[r2SCAN with HSE06 band edges] silicon carbodiimide nitride (Si2CN4) [Aea2, No. 41], Na_Si (remark: the host's gap may be too narrow): trap level Et − Ev (0/-) = 1.84 eV, trap depth Ec − Et (0/-) = 3.93 eV, trap level Et − Ev (-/2-) = 2.47 eV, trap depth Ec − Et (-/2-) = 3.30 eV
[r²SCAN] monoclinic zirconium(IV) oxide, Nb_Zr-Sc_Zr complex, ground-state structure at each charge state q (remark: the pair may not be bound; its two charges lie on unlike sites or axes; not checked against measurements): trap level Et − Ev (-/2-) = 3.90 eV, linear pressure coefficient of ε(-1/-2) − E_VBM = 25 meV/GPa, d(EC − ET)/dp, -1/-2 level = -24 meV/GPa